Calculated properties

At the HSE06 on r2SCAN geometries level, an O atom (bonded to 2 In and 1 Zn; 2.92 Å from the defect) at an O vacancy holding one H (charge +1; as H on metal; the missing O was bonded to 1 In, 1 Ga and 2 Zn; nearest metals Ga at 1.7 Å, Zn at 2.1 Å, In at 2.5 Å, Zn at 2.8 Å and Zn at 3.5 Å) in amorphous In-Ga-Zn oxide (In:Ga:Zn = 4:2:3) (remark: such values missed their lab check; a learned potential made the glass) shows a quadrupole coupling C_Q of ¹⁷O of 4.90 MHz.

According to HSE06 on r2SCAN geometries, an O atom (bonded to 1 In, 1 Ga and 1 Zn; to 2 In, 1 Ga and 1 Zn without the defect; 2.83 Å from the defect) at an O vacancy (charge +2; the missing O was bonded to 1 In, 2 Ga and 1 Zn; nearest metals Ga at 1.9 Å, Ga at 2.0 Å, Zn at 2.1 Å, In at 2.5 Å and Zn at 3.7 Å) in a-InGaZnO4 (low density, 5.24 g/cc) (remark: such values missed their lab check; a learned potential made the glass; includes a lasting rearrangement of the glass) has a quadrupole coupling C_Q of ¹⁷O of 4.79 MHz.

According to B2GP-PLYP-D3(BJ)//ωB97X-D3(BJ), the gas-phase dissociation AlH3(OMe2) → AlH2(OMe2) + H (remark: not checked against measurements) has a bond dissociation energy at 0 K of 3.66 eV.

At the PBEsol (partly with r2SCAN force constants) + T-matrix and Boltzmann transport level, substitutional cerium on the aluminum site in aluminum nitride (charge +1, no free-carrier scattering, 1e20 defects/cm³, averaged over directions) (remark: the same calculation in r2SCAN missed its lab check on dopants that give free carriers) shows a lattice thermal conductivity at 300 K (with only the defect's mass change) of 122 W/(m K).

According to PBEsol, Hf0.5Zr0.5O2 in the antipolar Pbca phase with Si substituting on 3.12% of cation sites and uncompensated V_O on 1.56% of O sites (stress-free, one quasi-random Zr16Hf15SiO63 cell) (remark: not checked against measurements) has a shortest edge of the pseudocubic cell of 4.993 Å, a middle edge of the pseudocubic cell of 5.042 Å and a longest edge of the pseudocubic cell of 5.220 Å.

At the HSE06-D3(BJ)//r2SCAN+rVV10 level, the reaction N-H* + Zr(NMe2)4 → N-Zr(NMe2)3* + HNMe2 (first ligand exchange) on Si(100)-(2×1), with one NH2 and one H on each dimer, and every NH2 on the same side of the row (1.18 nm² cell) (remark: its k-points omit Γ, so the gap may be too wide) shows a lowest unoccupied level of the slab (after the step, with any gaseous product gone, relative to vacuum) of -2.41 eV.

At the optB88-vdW//r2SCAN+rVV10 level, the reaction Hf(NMe2)4 → Hf(NMe2)3* + NMe2* (Hf(NMe2)4 = tetrakis(dimethylamido)hafnium) at a full inhibitor layer of acetic acid (bound by AcOH + OH* → C2H3O2* + H2O; 5.6 per nm²) on Cu2O(100) with a bridging OH density of 5.6 nm⁻², as a model of the native oxide on Cu (1.43 nm² cell) (remark: not checked against measurements; a surface atom is drawn up, over an unknown barrier; from a constrained structure, not a true saddle; its electronic state is in doubt) shows a transition-state energy (relative to the separated reactants) of 1.62 eV and an activation barrier (from the adsorbed state) of 2.24 eV.

According to r2SCAN ΔSCF on r2SCAN+rVV10 geometries, an O atom (bonded to C, and to Ru of the surface; one of 2 alike) of intact adsorbed CoCp(CO)2 on clean RuAl(110) (coverage 1.00 per nm²) (remark: not checked against measurements) has a core-level O 1s binding-energy shift (relative to O bonded to C in gaseous CoCp(CO)2, after adding the adsorbate-free surface's work function) of -3.44 eV, an initial-state part of the O 1s shift (relative to O bonded to C in gaseous CoCp(CO)2, after adding the adsorbate-free surface's work function) of -0.24 eV and a final-state (screening) part of the O 1s shift (relative to O bonded to C in gaseous CoCp(CO)2, after adding the adsorbate-free surface's work function) of -3.20 eV.

According to r2SCAN+rVV10//rev-vdW-DF2, the reaction cyclo[C(CH3)(O)CHCHCHCH]* → (MeCp)* + O* on Ir(111) (remark: the same calculation in rev-vdW-DF2 missed its lab check) has an activation barrier from the adsorbed reactant of 0.93 eV.

At the r2SCAN+rVV10 level, an unsupported 6-cation-layer slab model of the (11-20) surface of α-Ga2O3 (corundum, R-3c) (indexed on a 5.0 × 5.0 × 13.4 Å cell, with 2 HF taken up on each face per 39 Å² cell) (remark: not checked against measurements) shows a surface energy (mean of both faces, relative to the crystal and free HF at 0 K) of 0.11 J/m2, an energy relative to the bulk β (C2/m) phase and free HF at 0 K of 21.3 meV per cation, an energy of the crystal that it was cut from relative to the bulk β (C2/m) phase of -1.3 meV per cation and an energy change from the bare film (per HF taken up, negative if favorable) of -2.167 eV.

At the LDA + Kubo-Greenwood on PBEsol geometries level, randomly placed P atoms on Ru sites in Ru (space group P63/mmc) (6.2 per 100 lattice sites, atoms at rest, averaged over directions) (remark: not checked against measurements) shows a residual resistivity of 51.8 μΩ cm and a residual resistivity per defect concentration of 8.3 μΩ cm per % of sites.

At the rev-vdW-DF2 level, the Si-terminated C49-TiSi2(021) slab (cell edges a < c < b) with adsorbed CHCCHCHC shows a shortest bond from adsorbate C to surface Si of 1.87 Å, a shortest bond from adsorbate C to surface Ti of 2.26 Å, a longest C-C bond length within the adsorbate of 1.46 Å and a C-H bond length within the adsorbate of 1.09 Å.

According to optB88-vdW//r2SCAN+rVV10, H2O adsorbed on a full inhibitor layer of ethanol (bound by EtOH + OH* → C2H5O* + H2O; 3.4 per nm²) on amorphous SiO2 with 4.1×10¹⁴ OH/cm² (1.45 nm² cell) (remark: r2SCAN+rVV10 missed its lab check on layers' densities and losses; one patch of a glass that a learned potential made; the slab has a lower form) has a molecular adsorption energy (negative if bound) of -0.61 eV.

At the HSE06-D3(BJ)//r2SCAN+rVV10 level, the reaction [CH3S]* + Hf(NMe2)4 → NMe2* + [CH3S]Hf(NMe2)3 (Hf(NMe2)4 = tetrakis(dimethylamido)hafnium) at a full inhibitor layer of methanethiol (bound by MeSH + OH* → CH3S* + H2O; 3.3 per nm²) on amorphous HfO2 with 6.7 OH per nm² (1.19 nm² cell) (remark: not checked against measurements; one patch of a glass that a learned potential made; the separated products may be too high) shows a reaction energy (from the separated reactants to the separated products) of -0.03 eV.

According to B2GP-PLYP-D3(BJ)//ωB97X-D3(BJ), the gas-phase dissociation MoHF2 → MoF2 + H (remark: not checked against measurements) has a bond dissociation energy at 0 K of 2.61 eV.

At the optB86b-vdW level, 2L MoSe2 (3R, AbA/BcB) (under a vertical pressure of 0.5 GPa, sites lettered from the bottom, anions in capitals) (remark: not checked against measurements; sensitive to the choice of valence shells) shows an interlayer spacing between the facing atomic planes of 3.100 Å.